First-principles data

Pd5ScTe [P4/mmm, no. 123]
functional: r²SCAN
formation energy: -0.64 eV atom⁻¹

Cu2InGaTe4 [I-4]
functional: r2SCAN+rVV10
formation energy: -0.32 eV atom⁻¹